Simulation summary

At the r2SCAN+U level, Sr7Mn7O20 (space group P2/m, monoclinic) shows a crystallographic density Dx of 5.61 g/cm³ and an energy relative to competing phases of 23 meV per atom. At the rev-vdW-DF2 level, Ca2Cu2Ga (space group Immm, orthorhombic) shows a crystallographic density Dx of 4.50 g/cm³, an energy relative to competing phases of -9 meV per atom and a total density of states (TDOS) at EF of 0.46 per eV per atom. According to r2SCAN, Y5Mg4Ru4 (space group I4/m, tetragonal) has a crystallographic density Dx of 5.67 g/cm³, an energy relative to competing phases of 45 meV per atom, a cohesive energy (E_coh) of 4.26 eV/atom and a total density of states (TDOS) at EF of 0.40 per eV per atom. According to r2SCAN+rVV10, HgCd2S3 (space group Cc, monoclinic) has a crystallographic density Dx of 5.72 g/cm³, an energy relative to competing phases of 18 meV per atom and a cohesive energy (E_coh) of 2.69 eV/atom. According to r2SCAN, Co3Ni5 (space group Cmmm) has a crystallographic density Dx of 9.19 g/cm³, an energy relative to competing phases of 17 meV per atom, a cohesive energy (E_coh) of 4.68 eV/atom and a total density of states (TDOS) at EF of 0.80 per eV per atom. According to r2SCAN, Pr3Be4Si4 (space group Immm, orthorhombic) has a crystallographic density Dx of 4.88 g/cm³, an energy relative to competing phases of 56 meV per atom and a total density of states (TDOS) at EF of 0.25 per eV per atom. According to PBEsol, Zr3Zn3O (space group Fd-3m, cubic) has a crystallographic density Dx of 7.50 g/cm³, an energy relative to competing phases of -18 meV per atom and a total density of states (TDOS) at EF of 0.74 per eV per atom. At the r2SCAN level, Er2Rh3Si (space group R-3m, rhombohedral) shows a crystallographic density Dx of 11.05 g/cm³ and a total density of states (TDOS) at EF of 0.49 per eV per atom. According to r2SCAN, SrGa2As2 (space group P2/m, monoclinic) has a crystallographic density Dx of 5.13 g/cm³, an energy relative to competing phases of -21 meV per atom and a cohesive energy (E_coh) of 3.43 eV/atom. Measurements on it find a density of 5.175 g/cm³ (monoclinic, 200 K, X-ray density). According to r2SCAN, Sc4SnS2 (space group R-3m) has a crystallographic density Dx of 4.16 g/cm³, an energy relative to competing phases of 144 meV per atom, a cohesive energy (E_coh) of 4.97 eV/atom and a total density of states (TDOS) at EF of 0.57 per eV per atom. At the r2SCAN level, Y3ThMn4Si4 (space group P4mm, tetragonal) shows a crystallographic density Dx of 5.84 g/cm³, an energy relative to competing phases of 5 meV per atom, a cohesive energy (E_coh) of 4.80 eV/atom and a total density of states (TDOS) at EF of 0.45 per eV per atom. According to r2SCAN+rVV10, ordered Cs0.5Rb0.5O (space group P-62m, hexagonal) has a crystallographic density Dx of 4.69 g/cm³, an energy relative to competing phases of 19 meV per atom and a cohesive energy (E_coh) of 2.99 eV/atom. At the r2SCAN level, LaPd3Se4 (space group Pm-3n, cubic) shows a crystallographic density Dx of 7.25 g/cm³, an energy relative to competing phases of -10 meV per atom, a cohesive energy (E_coh) of 4.29 eV/atom and a total density of states (TDOS) at EF of 0.41 per eV per atom. At the r2SCAN level, AgMg2InSe4 (space group Cm, monoclinic) shows a crystallographic density Dx of 4.49 g/cm³, an energy relative to competing phases of 26 meV per atom and a cohesive energy (E_coh) of 3.33 eV/atom. At the r2SCAN level, Bi2Ir2O7 (space group Fd-3m) shows a crystallographic density Dx of 11.01 g/cm³, an energy relative to competing phases of -9 meV per atom, a cohesive energy (E_coh) of 4.63 eV/atom and a total density of states (TDOS) at EF of 0.37 per eV per atom. At the r2SCAN+rVV10 level, Ge3As2P (space group C2/m) shows a crystallographic density Dx of 4.83 g/cm³, an energy relative to competing phases of 0 meV per atom and a cohesive energy (E_coh) of 3.69 eV/atom. At the PBEsol level, Ti4WIr3 (space group Im-3m) shows a crystallographic density Dx of 13.43 g/cm³, an energy relative to competing phases of 7 meV per atom and a total density of states (TDOS) at EF of 0.75 per eV per atom. According to r2SCAN, MgMn2 (space group P6_3/mmc, hexagonal) has a crystallographic density Dx of 4.40 g/cm³, an energy relative to competing phases of 42 meV per atom, a cohesive energy (E_coh) of 2.69 eV/atom and a total density of states (TDOS) at EF of 0.55 per eV per atom. According to r2SCAN, Sr4Bi2O (space group I4mm, tetragonal) has a crystallographic density Dx of 5.85 g/cm³, an energy relative to competing phases of -66 meV per atom and a cohesive energy (E_coh) of 3.80 eV/atom. At the r2SCAN level, Ca2Mn3O8 (space group C2/m) shows a crystallographic density Dx of 4.16 g/cm³, an energy relative to competing phases of -43 meV per atom and a cohesive energy (E_coh) of 5.34 eV/atom. At the r2SCAN level, Ga4V2O9 (space group C2/m, monoclinic) shows a crystallographic density Dx of 5.42 g/cm³, an energy relative to competing phases of 12 meV per atom and a cohesive energy (E_coh) of 5.35 eV/atom. According to r2SCAN, Sc2Cu2Zn15 (space group R-3m, rhombohedral) has a crystallographic density Dx of 7.15 g/cm³, an energy relative to competing phases of 21 meV per atom, a cohesive energy (E_coh) of 2.19 eV/atom and a total density of states (TDOS) at EF of 0.36 per eV per atom. At the rev-vdW-DF2 level, α-quartz BeF2 shows a crystallographic density Dx of 2.34 g/cm³ and an energy relative to competing phases of -1833 meV per atom. In the lab, BeF2 (amorphous) shows a density of 1.986 g/cm³ (298 K). According to r2SCAN+rVV10, Sc2(SeO3)2(SeO4) (space group P2_1/c, monoclinic) has a crystallographic density Dx of 3.74 g/cm³, an energy relative to competing phases of -19 meV per atom and a cohesive energy (E_coh) of 4.89 eV/atom.